{"formula": "adsorbate-free Pt(111)", "case": "one impact of a neutral 6.8 eV Xe atom, incident at 30° from the normal, on a line that passes 1.24 Å from Pt at the top and 1.32 Å from Pt at the top, slab at 0 K, depths below the host's highest atom, negative above it", "xc": "r2SCAN molecular dynamics", "remark": "one trajectory, not a mean", "kinetic energy of the slab (at 122.3 fs) [eV]": 2.03, "kinetic energy of the slab (at 152.3 fs) [eV]": 1.38, "kinetic energy of the slab (at 210.4 fs) [eV]": 1.24, "kinetic energy of the slab (at 239.1 fs) [eV]": 1.41, "kinetic energy of the slab (at 267.8 fs) [eV]": 1.42, "kinetic energy of the slab (at 325.5 fs) [eV]": 1.65}
{"formula": "chlorine-terminated silicon (100) in the 2×1 reconstruction (one Cl at each end of every dimer)", "case": "one impact of a neutral 25 eV Ar atom, incident along the normal, aimed at a point 0.1 Å from the highest Si atom, on a line that passes 0.75 Å from Cl 1.9 Å above the top and 0.10 Å from Si at the top, slab at 0 K, depths below the host's highest atom, negative above it", "xc": "r2SCAN molecular dynamics", "remark": "one trajectory, not a mean", "kinetic energy of the slab (at 41.7 fs) [eV]": 17.03, "kinetic energy of the slab (at 59.5 fs) [eV]": 17.32, "kinetic energy of the slab (at 137.3 fs) [eV]": 5.33, "kinetic energy of the slab (at 179.3 fs) [eV]": 7.74, "kinetic energy of the slab (at 221.3 fs) [eV]": 9.59, "kinetic energy of the slab (at 305.3 fs) [eV]": 7.17}
{"formula": "adsorbate-free W(100)", "case": "one impact of a neutral 8 eV He atom, incident along the normal, on a line that passes 1.27 Å from W at the top and 1.01 Å from W 1.5 Å below the top, slab at 0 K, depths below the host's highest atom, negative above it", "xc": "r2SCAN molecular dynamics", "remark": "one trajectory, not a mean", "kinetic energy of the slab (at 97.7 fs) [eV]": 0.14}